DFT results

The reaction C8H17S* + H* → OctSH at a full inhibitor layer of 1-octanethiol (bound by OctSH + OH* → C8H17S* + H2O; 4.2 per nm²) on amorphous HfO2 with 6.7 OH per nm² (1.19 nm² cell) was studied in transition-state theory on rev-vdW-DF2//r2SCAN+rVV10 (remark: r2SCAN+rVV10 missed its lab check on layers' densities and losses; one patch of a glass that a learned potential made), where its Arrhenius parameter Ea for the forward rate constant at 250 °C equals 0.48 eV, its log10[k₊ (s⁻¹)] for the forward reaction at 250 °C equals 8.8, its log10 of the reverse rate constant in s⁻¹ at 250 °C equals 5.0, its Arrhenius desorption energy E_des of the gaseous product, T = 250 °C equals 1.30 eV and its log10 k_des (k_des in s⁻¹) for the gaseous product at 250 °C equals 7.5.
Within transition-state theory on rev-vdW-DF2//r2SCAN+rVV10, the reaction MoCl5 → MoCl4* + Cl* at a full inhibitor layer of benzenethiol (bound by PhSH → C6H5S* + ½ H2; 2.8 per nm²) on bare TiN(100) (1.78 nm² cell, gas at 10 Pa) (remark: not checked against measurements; a lower path may exist; from a constrained structure, not a true saddle; the inhibitors move aside, over an unknown barrier; the rate leaves out the wait in a deeper state, so may be far too fast; the top may be a constrained point on the way into the layer; with estimated vibrations) is found to have a lg(r_net / s⁻¹) per site, competing pathways excluded, T = 250 °C of -5.0, a lg(r_net / s⁻¹) per site, competing pathways excluded, T = 400 °C of -0.7 and a lg(r_net / s⁻¹) per site, competing pathways excluded, T = 550 °C of -0.5.